formula  space group  method  result
trigonal V4Te7Se  P3m1, No. 156  HSE06+D3(BJ)  calculated band gap 0.00 eV
Rh2CuAl  P4mm  DFT-LDA  DOS near EF (about ±0.2 eV) 0.862 states/eV per atom; mean magnitude of the group velocity on the Fermi surface 3.068 10⁵ m/s
monoclinic MgH4O2Cl2  C2/m, No. 12  DFT (PBEsol)  total (electronic + ionic) dielectric constant 5.6
tetragonal MoCuAl2  P4/mmm, No. 123  SevenNet-l3i5 (machine-learned potential)  volume 14.3 A^3/atom